Simulation summary

When AgCuGa<sub>2</sub>O<sub>4</sub> (space group P-6m2) (-3.6% biaxial strain in (0001), no Poisson relaxation) is calculated with PET-OMat-S (machine-learned potential), the ΔE vs. the undeformed cell is 31.20 meV/atom and the average in-plane stress (tensile positive) is -12.68 GPa. We ran PBE0+SOC on SrBi<sub>2</sub>O<sub>4</sub> (space group C2/m) (+1.5% (100) biaxial strain) and found that its computed minimum vertical band gap is 4.339 eV. When orthorhombic SrHfSi2O7 (space group Cmcm) is calculated with r2SCAN meta-GGA (remark: doubtful), the orientationally averaged effective hole mass (harmonic average) is 4.053 m_e. When Ba<sub>3</sub>SrTa<sub>2</sub>O<sub>9</sub> (space group P-3m1) (-1.2% (10-10) biaxial strain) is calculated with HSE06 hybrid DFT (remark: without LO-TO splitting), the ω<sub>max</sub>(Γ) is 859 1/cm. We ran DFT (PBEsol) on Ca<sub>2</sub>InGaN<sub>2</sub> (space group P4mm) (at p = 3 GPa) and found that its lowest q = 0 optical phonon frequency ν<sub>opt</sub> (minus sign if imaginary) is 111.5 1/cm. We ran DFT (PBEsol) on WTaGe<sub>2</sub>Si<sub>2</sub> (space group Cm) and found that its atomic volume is 14.6 Å³/atom. We ran DD-RSH-CAM on SiS2 (space group Pna21) and found that its computed minimum vertical band gap is 4.960 eV. We ran AM05 on MgZn<sub>3</sub>Se<sub>3</sub>Te (space group P3m1) and found that its lowest q = 0 optical phonon frequency ν<sub>opt</sub> (minus sign if imaginary) is 33.16 1/cm. We ran optB86b-vdW on Fr2AsOCl4F (space group I4mm) (remark: doubtful: it includes the strain energy of another functional's geometry) and found that its ΔE<sub>f</sub> is -1.58 eV per atom. We ran rVV10 on GaPSe<sub>4</sub> (space group P-42c) (at p = 1 GPa) and found that its lowest q = 0 optical phonon frequency ν<sub>opt</sub> (minus sign if imaginary) is 45.19 1/cm. When Li<sub>2</sub>TlAsI<sub>6</sub> (space group R-3) is calculated with MS-B86bl, the orientationally averaged effective hole mass (harmonic average) is 0.683 m_e. When strontium hexafluorozirconate (space group Fm-3m) is calculated with DFT (PBEsol) (remark: doubtful), the effective mass of electrons is 3.11 m_e.